Simulation summary

[HSE06 ΔSCF on r2SCAN+rVV10 geometries] bare β-Si3N4(0001), surface Si atom (bonded to 3 N, and to O of the adsorbate; 0.3 Å below the adsorbate-free surface's top heavy atom) beside intact adsorbed AlMe2(OiPr), coverage 0.67 per nm² (remark: its lab check passed, but had no case like this; the surface is metastable, as it has a lower form; at best metastable, as a reacted form is lower): E_B(Si 2p3/2) (adsorbate-free surface E_vac = 0, calibrated to one experimental line) = 108.03 eV, Si 2p3/2 chemical shift referenced to the substrate's own Si 2p3/2 line = 1.22 eV
[HSE06 ΔSCF on r2SCAN+rVV10 geometries] NH2/H-terminated Si(100)-(2×1) (one of each per dimer, all NH2 on the same side of the dimer row), Si atom (bonded to 3 Cl and Si, and to N of the surface) of intact adsorbed Si2Cl6, adsorbed at a surface density of 0.85 × 10¹⁴ per cm² (remark: its lab check passed, but had no case like this): E_B(Si 2p3/2) (adsorbate-free surface E_vac = 0, calibrated to one experimental line) = 106.88 eV, Si 2p3/2 chemical shift referenced to the substrate's own Si 2p3/2 line = 3.52 eV